Calculations on atomic O adsorbed on θ-TaN(0001), with a full layer of NH in the places of the next N (coverage 1.12 per nm²) with RPBE (remark: an idealized termination; a bond of the surface opens) yield a min. d(O–Ta), adsorbate O to surface Ta of 1.75 Å.

Calculations on amorphous SiO2 bearing 4.1 Si-CH3 per nm², with adsorbed HF (coverage 0.69 per nm², intact) with CCSD(T)-corrected RPA+rSE//r2SCAN+rVV10 (remark: not checked against measurements; one small patch, and a learned potential made the glass) yield an adsorption energy, negative when adsorption is favourable of -0.38 eV.

With transition-state theory on rev-vdW-DF2//r2SCAN+rVV10, we obtain for the reaction C5H13O2Si* + H2O → C5H14O2Si + OH* at a full inhibitor layer of trimethoxy(propyl)silane (bound by Si(nPr)(OMe)3 → SiC5H13O2* + CH2O* + ½ H2; 2.0 per nm²) on pristine Mo(110) (1.54 nm² cell, gas at 10 Pa) (remark: r2SCAN+rVV10 missed its lab check on layers' densities and losses; other bonds change too; the saddle may be that of another motion) a log10 of the back-reaction rate constant in s⁻¹ at 250 °C of 7.5.

Calculations on a pair of neutral O and Zr atoms in vacuum (lowest electronic state found, relative to the separate atoms) with scalar-relativistic r2SCAN (remark: not checked against measurements) yield an interatomic potential energy U(r) at r = 0.15 Å of 10534.3 eV, an interatomic potential energy U(r) at r = 0.2 Å of 6188.9 eV, an interatomic potential energy U(r) at r = 0.25 Å of 3930.6 eV, an interatomic potential energy U(r) at r = 0.3 Å of 2582.5 eV, an interatomic potential energy U(r) at r = 0.35 Å of 1756.4 eV and an interatomic potential energy U(r) at r = 0.4 Å of 1235.8 eV.

With PBE0-D3(BJ)//ωB97X-D3(BJ), we obtain for the dissociative attachment of a free electron to GeCl2I (gas phase, products GeCl2⁻ and I) (remark: not checked against measurements) a reaction threshold energy from thermochemistry at 0 K of -0.54 eV.

With B2GP-PLYP-D3(BJ)//ωB97X-D3(BJ), we obtain for the gas-phase dissociation TaO(OMe) → Ta(OMe) + O (remark: not checked against measurements; spin-contaminated) a BDE at 0 K of 8.31 eV.

Calculations on a free-standing 1.22 nm thick (100) film of PtAl [P213] (10 atomic layers, both faces Al/Pt-terminated and cut 0.92 Å above the next Al/Pt layer) with r²SCAN yield a density of states at the Fermi level of 0.206 states/(eV atom).

With harmonic transition-state theory on RPBE//rev-vdW-DF2, we obtain for WCl6(a) + Si(a) → WCl5(a) + SiCl(a) on tetragonal WSi2(112) (Si-terminated) a log10 of the forward reaction rate per site in s⁻¹ at unit coverages and 200 °C of 5.1, a log10 of the forward reaction rate per site in s⁻¹ at unit coverages and 300 °C of 6.5, a log10 of the forward reaction rate per site in s⁻¹ at unit coverages and 400 °C of 7.4 and a log10 of the reverse rate coefficient in s⁻¹ per surface site at 300 °C, for unit coverages of the reacting species of 3.1.